formula, space group, case, functional, remark, result
ScNbSn, P4/nmm, -, r2SCAN+D3(BJ), -, heat of formation -0.52 eV per atom
cubic CaLaAuGa, F-43m, -, DFT (PBEsol), without LO-TO splitting, highest phonon wavenumber at q = 0 (without LO–TO splitting) 173 cm^-1
Zr2PtSe3STe2, Cm, -, PET-OMat-S+D3(BJ) (machine-learned potential), -, incompressibility 35 GPa
tetragonal LaRu2GeP, I4mm, -, r2SCAN meta-GGA, -, "ρ_ab (phonon-limited, 300 K) 46.21 μΩ·cm; e-ph resistivity at 300 K (I ∥ c) 15.88 μΩ·cm; λ 0.459; electron mean free path at 300 K 6.565 nm"
rhombohedral ordered InAs0.8Sb0.2, R3m, -, DFT (PBEsol), -, cell volume per atom 29.4 Å^3/atom
AgSnGaF6, P312, "-3% biaxial strain in the (11-20) plane, other dimensions held", r2SCAN meta-GGA, -, energy relative to the unstrained structure 11.17 meV per atom; mean biaxial stress (tension positive) -4.090 GPa
CuNb2S5O, P1, +3% uniaxial strain along [010], HSE06 hybrid DFT, -, cell volume per atom 21.9 Å^3/atom
PdNiIn2, Fm-3m, -, OFR2, -, mean density of states in a window of roughly ±0.2 eV centred on E_F 0.389 states/eV per atom; average electron speed at the Fermi level 8.894 10⁵ m/s
RhAsSe, P213, +1.5% biaxial strain in the (111) plane, r2SCAN meta-GGA, -, cell volume per atom 18.1 Å^3/atom
rhombohedral RbScTe2, R-3m, under uniaxial strain of -0.5% in the [1-100] direction, PET-OMat-S (machine-learned potential), -, energy relative to the unstrained structure 0.121 meV per atom; stress along the uniaxial loading direction (positive for tension) -0.216 GPa
NiCu2Zn, P4/mmm, -, DFT (PBEsol), -, heat of formation -0.13 eV per atom
rhombohedral Ca2AsPS6, R3, -, HSE06+D3, -, cell volume per atom 25.1 Å^3/atom
cubic Cu2O (copper(I) oxide), Fm-3m, -, DFT-LDA, -, mean density of states in a window of roughly ±0.2 eV centred on E_F 1.247 states/eV per atom; average electron speed at the Fermi level 1.169 10⁵ m/s
orthorhombic Sr2BiInS5, Cmc21, -, r2SCAN meta-GGA, -, harmonic average of the effective mass of holes over crystal directions 0.691 m_e; maximum phonon frequency at Γ (simulation cell) 359.9 cm^-1
cubic Ba2VSbO6, Fm-3m, -, LDA+U, -, highest spin magnetic moment among all atomic sites 1.938 Bohr magnetons
monoclinic Ti2MoZr6N3, C2/m, "uniaxial [010] strain of -3%, laterally clamped", r2SCAN+rVV10, -, calculated bandgap energy 0.00 eV